1. anatase TiO2 (space group I41/amd), (Al(Ti) + Vac(O)) complex, charge +2, spin 1/2, about C1 symmetry, nucleus: O with 3 Ti at 1.93 to 1.99 Å, 2.71 Å from the atom with the most spin: HSE06 (remark: the defect's images may have set the spin's place) ¹⁷O A_iso -9.04 MHz, electron–nuclear dipolar coupling constant T for ¹⁷O (A∥ = A_iso + 2T) -6.69 MHz, nuclear quadrupole coupling constant of ¹⁷O -1.19 MHz, asymmetry parameter of the electric-field-gradient (EFG) tensor 0.76, Voronoi spin population of the atom 0.038 electrons, site-projected net spin of s character (PAW sphere) 0.001 electrons
2. the gas-phase reaction cyclo[CH2CH2CH2CH2CH2CH2CHCH] → cyclo[CH2CH2CH2CHCH2CH2CHCH] + H: PBE0-D3(BJ) (remark: not checked against measurements) enthalpy of reaction at 298 K 368.4 kJ/mol, entropy of reaction at 298 K and 1 bar 119 J/(mol K)
3. chlorine-passivated Si(100)-2×1 surface with a single Cl on every dimer atom, surface Cl atom (bonded to Hf of the adsorbate; 2.4 Å above the adsorbate-free surface's top heavy atom) beside reacted Hf(OMe)4 (turned into C4H12Cl2HfO4 (with Cl2 from the slab, on Si)), at a coverage of 0.85/nm²: HSE06 ΔSCF on r²SCAN+rVV10 geometries (remark: its lab check passed, but had no case like this; other products may be lower) chlorine 2p3/2 ionisation energy referred to the adsorbate-free surface's vacuum level after calibration against a single measured line 203.79 eV
4. clean Cu(111), reaction EtSH → SH* + C2H5* (EtSH = ethanethiol), surface cell area 0.88 nm², p = 10 Pa: transition-state theory on optB88-vdW//r²SCAN+rVV10 (remark: r2SCAN+rVV10 missed its lab check on sticking probabilities; with estimated vibrations) log10 of the first-order rate constant for reaction of the adsorbed species, in s⁻¹, at 250 °C 2.9
5. Si32C16O48H32 model of organosilicate glass (SiCOH) in which one bridge in four is CH2, reaction Si-O + H2O → Si-OH + H-O of one molecule with one Si-O bond, site selected for a low-lying product state, Si–O distance 1.62 Å, first shell of 4 O for the attacked Si and 2 Si for the leaving O, Si–O–Si = 162°: r²SCAN on r²SCAN+rVV10 geometries (remark: not checked against measurements; the glass is a bond-switching model) E(pre-reaction complex) − E(empty glass) − E(free molecule) -0.24 eV
6. MoP (space group P-6m2), (0001) cleavage, WC structure, interlayer spacing of 1.59 Å at the cleavage plane before separation, one face P-terminated and the other Mo-terminated: r²SCAN+rVV10 on r²SCAN geometries (remark: not checked against measurements) work of cleavage into two relaxed (1×1) surfaces 6.57 J m-2, unrelaxed work of separation (both surfaces combined) 6.99 J m-2, critical stress σc for rigid cleavage, estimated at the r²SCAN peak-stress opening 49.6 GPa
7. C (space group Fd-3m), B on C's site next to interstitial H, charge 0, atom: C with 1 H at 1.13 Å, 3 C at 1.52 to 1.53 Å and 1 B at 1.87 Å, 1.1 Å from the defect: PBEsol ΔSCF on r²SCAN geometries (remark: such values missed their lab check; it made C-H's shift too negative) C 1s core-level shift (CLS) referenced to the ideal bulk crystal 0.31 eV
8. a-In-Ga-Zn-O (In:Ga:Zn = 5:1:6) containing an H_i defect, realization no. 1 of the 162-atom cell: r²SCAN + transition-state theory (remark: a learned potential made the glass; the activation energy is too high, to judge by measurements) Arrhenius Ea of defect diffusivity D, charge +1, 100–400 °C 1.07 eV, log₁₀(D₀ / cm² s⁻¹) for charge state +1, 100–400 °C -1.4
9. gas-phase reaction [YI3]2 → 2 YI3: a collision-limit estimate on PBE0-D3(BJ) (remark: not checked against measurements) log₁₀ of the upper-bound high-pressure-limit rate coefficient in s⁻¹ at 200 °C -3.3, log₁₀ of the upper-bound high-pressure-limit rate coefficient in s⁻¹ at 300 °C 0.6, log₁₀ of the upper-bound high-pressure-limit rate coefficient in s⁻¹ at 400 °C 3.4
10. SiH(GeH3)2-H + HF2⁻ (aqueous Si-H cleavage, SiGe cluster model), associative pathway, 3 additional explicit waters, etchant concentration 1 mol/L: LC-ωPBE-D3(BJ)/SMD//B3LYP-D4 (remark: this method missed its lab check) Gibbs free energy barrier at 25 °C (largest rise from the reactants or any preceding minimum) 85.7 kJ/mol, log10(k_Eyring/s⁻¹) per bond at 25 °C with 1 mol/L etchant -2.2
11. β-Si3N4 (space group P63/m), interstitial Rh, net spin 0 μB at charge -1 and 1 μB at charge -2: HSE06 (remark: one charge is never the lowest (negative U); from an extrapolated curve; such values missed their lab check) lattice relaxation energy in charge state -2, starting from the relaxed structure of charge state -1 0.99 eV, dimensionless Huang–Rhys coupling constant S for the defect relaxing in charge state -2 from its charge -1 geometry 22
12. amorphous SiO2 with 4.1 OH per nm², carrying the product of O-H* + WF6 → O-WF5* + HF, H2 adsorbed, 1.45 nm² cell: transition-state theory on ωB97M-V//r²SCAN+rVV10 (remark: not checked against measurements; one patch of a glass that a learned potential made; the reference surface relaxed to a lower form; the slab has a lower form) log10 of the molecular desorption rate constant in s⁻¹ at 150 °C 12.9, log10 of the molecular desorption rate constant in s⁻¹ at 250 °C 12.8, log10 of the molecular desorption rate constant in s⁻¹ at 350 °C 12.8, log10 of the molecular desorption rate constant in s⁻¹ at 450 °C 12.7